Computed values

The band of the O-H stretch of weakly hydrogen-bonded OH bonded to Si (the higher in wavenumber of 2 such; 3 modes per cell) at the reacting site before the step O-HfCl3* + Me2NNH2 → O-HfCl2(NHNMe2)* + HCl (earlier: HfCl4 binds at O-H and loses Cl as HCl) on α-cristobalite SiO2(101) with 4.9 single silanols per nm² (1.6 nm² cell) was studied in r²SCAN+rVV10 (remark: such values missed their lab check in r2SCAN+rVV10; rough for a hydrogen-bonded group), where its anharmonic wavenumber (Morse estimate) equals 3581 cm-1.